HSE run on Si(110) with an overlayer of SiO2 (model 2), O atom (bonded to 2 Si at 1.63 Å with an angle of 151°; 3.5 Å from the defect's centre; 0.1 Å into the amorphous SiO2 from the interface) at a Si dangling bond (backed by three Si, a centre of the Pb family) (charge +1; 1.5 Å into the Si from the interface) in a stack (remark: one small model of the interface) finished: oxygen partial atomic charge (IAO scheme, ground state) = -0.90 e
HSE run on SiO2 on strained Si0.75Ge0.25(001) lattice-matched in plane to Si, O atom (bonded to 2 Si at 1.61 Å with an angle of 158°; 3.4 Å from the defect's centre; 2.2 Å into the amorphous SiO2 from the interface) at interstitial H (charge +1; 4.5 Å into the amorphous SiO2 from the interface) in a stack (remark: one small model of the interface; the alloy is an ordered stand-in) finished: oxygen partial atomic charge (IAO scheme, ground state) = -0.92 e
HSE run on Si(110)/SiO2/HfO2 stack, O atom (bonded to 3 Hf at 1.98 to 2.15 Å; 4.3 Å into the amorphous HfO2 from the SiO2/HfO2 interface nearest the channel's upper face) in a stack (remark: one small model of the interface) finished: oxygen partial atomic charge (IAO scheme, ground state) = -0.74 e
HSE run on a-HfO2/a-SiO2 stack, O atom (bonded to 1 Si at 1.63 Å and 2 Hf at 2.13 to 2.20 Å; 4.6 Å from the defect's centre; 1.0 Å into the amorphous HfO2 from the interface) at an O vacancy (charge -1; spin moment 1 μB; 3.1 Å into the amorphous SiO2 from the interface) in a stack (remark: one small model of the interface) finished: oxygen partial atomic charge (IAO scheme, ground state) = -0.83 e
HSE run on amorphous HfO2 on amorphous InGaZn4O7, O atom (bonded to 1 Ga at 1.81 Å and 3 Zn at 2.02 to 2.07 Å; 6.9 Å into the amorphous InGaZn4O7 from the interface) in a stack (remark: one small model of the interface) finished: oxygen partial atomic charge (IAO scheme, ground state) = -1.14 e
HSE run on a-SiO2/a-InGaZnO4 stack, O atom (bonded to 1 Si at 1.58 Å and 1 In at 1.98 Å with an angle of 153°; 2.7 Å from the defect's centre; 1.2 Å into the amorphous SiO2 from the interface) at an O vacancy (charge 0; 1.3 Å into the amorphous InGaZnO4 from the interface) in a stack (remark: one small model of the interface; includes a wider rearrangement of the stack) finished: oxygen partial atomic charge (IAO scheme, ground state) = -0.91 e
HSE run on a-Hf0.5Zr0.5O2/a-SiO2 stack, O atom (bonded to 1 Si at 1.61 Å and 1 Zr at 1.95 Å with an angle of 159°; 0.1 Å into the amorphous Hf0.5Zr0.5O2 from the interface) in a stack (remark: one small model of the interface) finished: oxygen partial atomic charge (IAO scheme, ground state) = -0.85 e
HSE run on SiO2 on the polar planes of SiC (4H polytype), O atom (bonded to 2 Si at 1.62 Å with an angle of 166°; 2.3 Å from the defect's centre; 1.8 Å into the amorphous SiO2 from the interface at the C face (000-1) of 4H-SiC) at interstitial H (charge 0; spin moment 1 μB; 0.3 Å into the amorphous SiO2 from the interface at the C face (000-1) of 4H-SiC) in a stack (remark: one small model of the interface) finished: oxygen partial atomic charge (IAO scheme, ground state) = -0.91 e